La3MgAl2O9 (No. 164) by HSE06 hybrid DFT => calculated spin-resolved band gap (one channel) 4.95 eV